First-principles data

r2SCAN predicts that tetragonal Sc2Mg2Fe (#139) has a N(EF) of 0.62 per eV per atom.
r2SCAN predicts that tetragonal SrAg3Ga (#107) has a N(EF) of 0.45 per eV per atom.
r2SCAN predicts that hexagonal Nb4AuGeC2 (#187) has a N(EF) of 0.62 per eV per atom.
r2SCAN gives tetragonal Fe2Ni9Sn (#123) a N(EF) of 0.54 per eV per atom.
r2SCAN predicts that tetragonal LaMgCu2Zn (#119) has a N(EF) of 0.64 per eV per atom.
r2SCAN gives Y2ZnSn (P21/m) a N(EF) of 0.67 per eV per atom.
r²SCAN+rVV10 gives tetragonal Ba4LaSe5 (#139) a N(EF) of 0.24 per eV per atom.
r²SCAN+rVV10 gives monoclinic Ca2YScTe4 (#10) a N(EF) of 0.49 per eV per atom.
r2SCAN predicts that tetragonal CaNiCN (#129) has a N(EF) of 0.30 per eV per atom.
r2SCAN gives orthorhombic Zr3C (#71) a N(EF) of 0.79 per eV per atom.
r2SCAN gives Nb2Co5ZnB2 (P4/mbm) a N(EF) of 0.58 per eV per atom.
r2SCAN predicts that tetragonal Sr2PtGa4Ge3 (#115) has a N(EF) of 0.26 per eV per atom.
r2SCAN predicts that tetragonal Zr2TiAuO (#123) has a N(EF) of 0.48 per eV per atom.
r2SCAN predicts that trigonal Zr3C2 (#164) has a N(EF) of 0.38 per eV per atom.
r²SCAN+rVV10 predicts that Sn4BiSbTe2 (P2/m) has a N(EF) of 0.58 per eV per atom.
r2SCAN predicts that monoclinic LaScW2C3 (#8) has a N(EF) of 0.20 per eV per atom.